First-principles data

Compound  Case  Functional  Remark  Mean ICOHP of the intact back bonds to Ge, Si before the modification (surface Ge bonded to 1 H of the added atoms) [eV]  Mean ICOHP of the intact back bonds to Ge, Si after the modification (surface Ge bonded to 1 H of the added atoms) [eV]
initially bare Si0.5Ge0.5(100), with buckled dimers (p(2×2)), after adsorbing 0.8 HF per nm²  cell area 1.23 nm²  r²SCAN+rVV10  from a provisional projection; one random arrangement of the alloy  -4.75  -5.12